## aminated m-HfO2(001) slab carrying bridge-bonded NH2 (3.8 nm⁻²) and bridge-bonded OH (3.8 nm⁻²), reaction Mo(CO)6 → MoC6O6* (in which its C bonds to the surface's O), 1.06 nm² cell
r²SCAN+rVV10 results
remark: this method missed its lab check on barriers; the slab has a lower form
activation barrier (from the adsorbed state): 0.53 eV
transition-state energy (relative to the separated reactants): -0.11 eV

## dimerized Si(100)-(2×1) slab bearing one OH per dimer along one side of the row and one H per dimer along the other, reaction Si-H* + RuCp2 → Si-Ru(C5H5)* + CpH (with further changes of bonds; RuCp2 = bis(cyclopentadienyl)ruthenium), 1.18 nm² cell
optB88-vdW//r²SCAN+rVV10 results
remark: r2SCAN+rVV10 missed its lab check on barriers
activation barrier (from the adsorbed state): 2.25 eV
transition-state energy (relative to the separated reactants): 1.31 eV

## 4H-SiC(0001) slab with every top-layer silicon atom terminated by one hydrogen atom, reaction Si-H* + Hf(OtBu)4 → Si-Hf(OtBu)3* + tBuOH (Hf(OtBu)4 = tetrakis(tert-butoxo)hafnium), 1.56 nm² cell
rev-vdW-DF2//r²SCAN+rVV10 results
remark: r2SCAN+rVV10 missed its lab check on barriers; from a constrained structure, not a true saddle; on the hexagonally stacked one of this polytype's two terraces
activation barrier (from the adsorbed state): 2.19 eV
transition-state energy (relative to the separated reactants): 1.53 eV

## adsorbate-free amorphous Al2O3, reaction Ru(dmbd)(CO)3 → RuC9H10O3* (in which its C bonds to the surface's O; Ru(dmbd)(CO)3 = tricarbonyl(2,3-dimethylbutadiene)ruthenium), 1.11 nm² cell
optB88-vdW//r²SCAN+rVV10 results
remark: r2SCAN+rVV10 missed its lab check on barriers; one patch of a glass that a learned potential made
activation barrier (from the adsorbed state): 0.57 eV
transition-state energy (relative to the separated reactants): -0.75 eV

## Cu(100) with a c(2×2) Cl overlayer at half-monolayer coverage in fourfold hollows, reaction Ru(tmm)(CO)3 → C7H5O3Ru* + H* (by C-H scission, on the surface's metal atoms; Ru(tmm)(CO)3 = tricarbonyl(trimethylenemethane)ruthenium), 1.01 nm² cell
rev-vdW-DF2//r²SCAN+rVV10 results
remark: r2SCAN+rVV10 missed its lab check on barriers; a higher saddle may lie on the way
activation barrier (from the adsorbed state): 2.63 eV
transition-state energy (relative to the separated reactants): 2.25 eV

## pristine (100) surface of TiN, reaction C2H6ClSi* → CH3* + CH3ClSi* at a full inhibitor layer of dichlorodimethylsilane (bound by SiMe2Cl2 → SiC2H6Cl* + Cl*; 1.7 per nm²), 1.78 nm² cell
rev-vdW-DF2//r²SCAN+rVV10 results
remark: r2SCAN+rVV10 missed its lab check on layers' densities and losses
activation barrier: 1.74 eV

## Pt(111) (clean surface), reaction C2H3O2* → CH3* + CO2 at a full inhibitor layer of acetic acid (bound by AcOH → C2H3O2* + ½ H2; 7.2 per nm²), 1.67 nm² cell
RPBE//r²SCAN+rVV10 results
remark: r2SCAN+rVV10 missed its lab check on layers' densities and losses; a higher saddle may lie on the way
activation barrier: 2.72 eV

## methylated amorphous SiO2 (a model of SiOCH), with 2.8 Si-CH3 and 1.4 OH per nm², carrying the product of Mo(CO)6 → Mo(CO)5* + CO, reaction Mo(CO)5* + H2 → Mo(CO)5(H2) (which leaves the surface), 1.45 nm² cell
HSE06-D3(BJ)//r²SCAN+rVV10 results
remark: not checked against measurements; one patch of a glass that a learned potential made; the slab may have a lower form
activation barrier (from the adsorbed state): 0.47 eV
transition-state energy (relative to the separated reactants): 0.35 eV
reaction energy (from the separated reactants to the adsorbed products): -0.06 eV
reaction energy (from the separated reactants to the separated products): 0.52 eV
desorption energy of the gaseous product: 0.59 eV

## bare W(110), reaction C2H5S* → C2H4 + SH* at a full inhibitor layer of diethyl disulfide (bound by Et2S2 → 2 C2H5S*; 2.7 per nm²), 1.48 nm² cell
r²SCAN+rVV10 results
remark: this method missed its lab check on layers' densities and losses
activation barrier: 1.42 eV
largest barrier from a minimum on the path itself: 2.26 eV

## Mo(110) (clean surface), reaction HfCp2Me2 → Hf(C5H5)2Me* + Me* (HfCp2Me2 = bis(cyclopentadienyl)dimethylhafnium), 1.12 nm² cell
optB88-vdW//r²SCAN+rVV10 results
remark: r2SCAN+rVV10 missed its lab check on barriers; a higher saddle may lie on the way; a lower path may exist; other bonds change too; the adsorbed molecule has a nearly broken bond
activation barrier (from the adsorbed state): 0.00 eV

## bare Ru(0001), reaction C7H18NSi* + H2 → SiMe3(NEt2) + H* at a full inhibitor layer of (diethylamino)trimethylsilane (bound by SiMe3(NEt2) → SiC7H18N* + ½ H2; 1.9 per nm²), 1.57 nm² cell
rev-vdW-DF2//r²SCAN+rVV10 results
remark: r2SCAN+rVV10 missed its lab check on layers' densities and losses; includes a rearrangement of the surface; the adsorbed molecule has a nearly broken bond; the saddle covers only part of the step
activation barrier (from the adsorbed state): 0.06 eV

## pristine (110) surface of RuO2, reaction Hf(NMe2)4 → C8H23HfN4* + H* (by C-H scission; Hf(NMe2)4 = tetrakis(dimethylamido)hafnium), 1.18 nm² cell
r²SCAN+rVV10 results
remark: this method missed its lab check on barriers; r2SCAN+rVV10's magnetism here may be an artefact
activation barrier (from the adsorbed state): 0.24 eV
transition-state energy (relative to the separated reactants): -4.55 eV